Compound; Space group; Case; Theory; Remark; Result
Al2BGa4P7; R3m, no. 160; neutral vacancy on the Ga sublattice (site 3 of 4), 56-atom simulation cell; r2SCAN; doubtful: the moment doesn't fit the electron count, so bands are partly filled on this k-mesh; calculated HOMO-LUMO energy gap ΔEHL 0.000 eV
ordered Al0.5Ga0.5BiS2; C2/m, no. 12; -; r2SCAN; doubtful: it includes the strain energy of another functional's geometry; formation energy from the elements -0.69 eV per atom
Bi3Se2Te2; C2/m, no. 12; -; PET-MAD-S 1.6 (machine-learned potential); -; "Voigt–Reuss–Hill shear modulus 11.97 GPa; E_Hill 31.16 GPa; Poisson's ratio from the Hill-averaged bulk and shear moduli 0.301"
Al3NbTi2; Cmmm, no. 65; -; PBEsol; -; density of states N(E) averaged over approximately EF ± 0.4 eV 0.700 states/eV per atom
Cu5Rh; Cmmm, no. 65; (100) facet, 7.3 Å thick film; vdW-DF-C09; doubtful; density of states N(E) averaged over approximately EF ± 0.2 eV 0.585 states/eV per atom
Hf3N8Si3; C2, no. 5; In dopant on a Si site (site 2 of 2), 1 out of 6; MACE-MPA-0 (machine-learned potential); -; substitution energy 1.52 eV
As2CaGa2; P63/mmc, no. 194; Hg dopant on a Ga site, 1 out of 28; MACE-MPA-0+D3(BJ) (machine-learned potential); -; substitution energy 1.07 eV
CIrV2; P63/mmc, no. 194; (11-20) facet, 7.1 Å thick film; vdW-DF-C09; -; calculated energy band gap 0.00 eV